r2SCAN gives rhombohedral MnB2GeO6 [R-3, No. 148] a largest local magnetic moment (spin contribution) of 4.469 Bohr magnetons.
r2SCAN predicts that a Sb atom occupying an Ag lattice site (Sb_Ag) in 3R-AgInO2 (sublattice concentration 1/7) (remark: doubtful: differences from other cells or methods may come from unequal k-meshes, smearings or other settings) has a largest local magnetic moment (spin contribution) of 0.306 Bohr magnetons.
PBEsol predicts that rhombohedral MgSc2MoO6 [R3, No. 146] has a largest local magnetic moment (spin contribution) of 1.113 Bohr magnetons.
HSE06 gives neutral Zr on the Cr site (Zr_Cr) in rhombohedral Zr2Ti2CrN5 [R3m, No. 160] (cell size N_atoms = 40) a largest local magnetic moment (spin contribution) of 2.534 Bohr magnetons.